DFT results

Task: estimate the PBEsol result for TaTiHf4Nb2Si8 in Cmmm (remark: doubtful: the cell and its end members may not have kept one structure).
Answer: mixing energy relative to TiHf2NbSi4 and TaHf2NbSi4 in the Pmmm structure -1.134 meV per atom